DFT results

Formula  Symmetry  Case  Method  Remark  Result
Sc2SeO  R-3m  -  MACE-MPA-0 (machine-learned potential)  -  lowest optical phonon at the zone centre (negative if imaginary) 142.1 cm⁻¹
Pd4Ni  Immm  on the lattice of Rh4Ni  DFT-r2SCAN  doubtful: the result may have an error that comes from the set-up or the analysis  lowest optical phonon at the zone centre (negative if imaginary) -230.8 cm⁻¹
InGa3Al4Sb8  R3m  -  DFT-r2SCAN  -  lowest optical phonon at the zone centre (negative if imaginary) 24.29 cm⁻¹; mean lattice thermal conductivity at 300 K 19.20 W/(m K); lattice thermal conductivity across the c axis at 300 K 22.33 W/(m K); mean lattice thermal conductivity at 300 K with a single isotope of each element 19.51 W/(m K)
Pd3Ga2  I4/mmm  -  DFT-HSE06  -  lowest optical phonon at the zone centre (negative if imaginary) 69.83 cm⁻¹
wurtzite BeS  -  +0.75% biaxial strain in the (11-20) plane  DFT-r2SCAN  -  lowest optical phonon at the zone centre (negative if imaginary) 166.0 cm⁻¹
Cs3O4F  I4/mmm  -  HSEsol  -  lowest optical phonon at the zone centre (negative if imaginary) 26.98 cm⁻¹
Ni6Cu2C  Fm-3m  -  PET-OMat-S (machine-learned potential)  -  lowest optical phonon at the zone centre (negative if imaginary) 102.8 cm⁻¹
B19 MoPt  -  -  MEAM (force field)  -  lowest optical phonon at the zone centre (negative if imaginary) 79.87 cm⁻¹
KRbTl2O2  Cm  -  DFT-PBEsol  -  lowest optical phonon at the zone centre (negative if imaginary) 49.60 cm⁻¹; mean electronic relative permittivity 5.111; long-wavelength refractive index (mean over directions) 2.261
wurtzite InN  P63mc  +3% shear strain between [1-100] and [0001]  vdW-DF3-opt1  -  lowest optical phonon at the zone centre (negative if imaginary) 82.53 cm⁻¹
Nb5Si  Cmmm  on the lattice of Nb5Ga  DFT-PBEsol  -  lowest optical phonon at the zone centre (negative if imaginary) 75.97 cm⁻¹
ZnSiO3  P-1  -  DFT-HSE06  -  lowest optical phonon at the zone centre (negative if imaginary) 82.18 cm⁻¹
Ta2Pd  I4/mmm  -  N12  -  lowest optical phonon at the zone centre (negative if imaginary) 103.3 cm⁻¹
Mg2ZrPt4Ge  P4/mmm  -  SevenNet-0 (machine-learned potential)  -  lowest optical phonon at the zone centre (negative if imaginary) 31.07 cm⁻¹
Fe2Co  P-3m1  -  HSE12  -  lowest optical phonon at the zone centre (negative if imaginary) 177.5 cm⁻¹
Hg2GeSiAs4  I-4  -  SOGGA  -  lowest optical phonon at the zone centre (negative if imaginary) 22.29 cm⁻¹